Measurements on ZrO2 (phase not stated) find an electron affinity of 2.07 eV. The (001) surface of monoclinic ZrO2 in P21/c (5.3 Å film) was studied in GGA-PBEsol, where its electron affinity equals 3.20 eV.

a (110)-oriented tetragonal SrC₂ surface (11.6 Å thick film) was studied in GGA-PBEsol, where its electron affinity equals 3.03 eV.